Simulation summary

Crystal; Case; Method; Remark; log10 of the net rate per site in s⁻¹ at 150 °C, for this reaction in the absence of competing ones; log10 of the net rate per site in s⁻¹ at 250 °C, for this reaction in the absence of competing ones; log10 of the net rate per site in s⁻¹ at 350 °C, for this reaction in the absence of competing ones
amorphous SiO2 with 4.1 OH per nm²; "reaction Mo(CO)6 → Mo(CO)5* + CO at a full inhibitor layer of CF3COOH (bound by CF3COOH + OH* → C2O2F3* + H2O; 3.4 per nm²), 1.45 nm² cell, gas at 10 Pa"; transition-state theory on optB88-vdW//r²SCAN+rVV10; "not checked against measurements; an unconfirmed saddle; one patch of a glass that a learned potential made; the slab has a lower form; with estimated vibrations"; -11.5; -9.4; -7.9